Compound	Case	Method	Remark	Result
reduced-density amorphous InGaZnO$_{4}$ (ρ = 5.24 g cm⁻³)	O atom (neighbours Ga at 1.77 Å (which has 4 O), Zn at 1.96 Å (4 O), Zn at 1.99 Å (4 O); 3.01 Å from the defect) at an O vacancy holding one H (charge -1; as H on metal; the missing O was bonded to 2 Ga and 1 Zn; nearest metals Ga at 1.8 Å, Zn at 2.0 Å, Ga at 2.8 Å, Zn at 3.1 Å and Zn at 3.6 Å)	r2SCAN ΔSCF	not checked against measurements; a learned potential made the glass; it may ionize in a larger cell; metals trap two of the electrons, and in HSE06 such forms are almost never as stable as charge +1; without the cell's charged background, about 0.2 eV higher per unit of positive charge	O 1s chemical shift in binding energy, referenced to the average of all O sites in the defect-free film -0.04 eV
amorphous SiO2 with 4.1 Si-CH3 per nm²	O atom (in C2H4O; bonded to C, and to Si of the surface) of reacted MeCHO (turned into C3H7O (with CH3 from the slab, on Si)), coverage 0.69 per nm²	r2SCAN ΔSCF on r2SCAN+rVV10 geometries	not checked against measurements; one small patch, and a learned potential made the glass; other products may be lower	core-level O 1s binding-energy shift (relative to O bonded to C in gaseous MeCHO) -1.65 eV; initial-state part of the O 1s shift (relative to O bonded to C in gaseous MeCHO) -0.32 eV; final-state (screening) part of the O 1s shift (relative to O bonded to C in gaseous MeCHO) -1.33 eV